DFT results

Calculations on Ca3SiF2 [Cmcm] with optB86b-vdW (remark: doubtful: it includes the strain energy of another functional's geometry) yield a formation energy of -2.2 eV/atom. Calculations on ordered RbKSe0.5S0.5 [Pmn21] with mBEEF yield a formation energy of -1.2 eV/atom. Calculations on ZnMg5O6 [P4/mmm] with r2SCAN meta-GGA yield a formation energy of -2.8 eV/atom. With HSE06 hybrid DFT, we obtain for CuLuGe [P63mc] a formation energy of -0.7 eV/atom. With DFT (PBEsol), we obtain for ordered GaP0.2As0.2Sb0.6 [Imm2] a formation energy of -0.2 eV/atom. Calculations on Ga5HfY2 [I4mm] with PET-OMat-S (machine-learned potential) yield a formation energy of -0.5 eV/atom. Calculations on IrNi3Ta2 [R-3m] with vdW-DF-C09 yield a formation energy of -0.4 eV/atom. Calculations on IrHf2 [I4/mcm] with r2SCAN+SOC yield a formation energy of -0.8 eV/atom.